Calculated properties

Calculations on a shorted capacitor of wurtzite AlN (0001) between Zr(0001) electrodes (8 cation planes thick, hcp Zr strained to fit the film, single domain, at the interface that the polarization points toward) with r²SCAN+rVV10 (remark: not checked against measurements; an electrode reconstructed; an interface reacted) yield an areal number density of film Al to electrode Zr contacts of 36.0 per nm², a shortest Al(film)–Zr(electrode) distance of 3.04 angstrom and an average Al(film)–Zr(electrode) bond length of 3.04 angstrom.